Computed values

Formula, Space group, Theory, ρ_calc [g/cm³], Decomposition energy (negative if stable) [meV per atom], Density of states at the Fermi level [per eV per atom]
TbFeCl, R-3m, DFT-r2SCAN, 6.07, 57, 0.31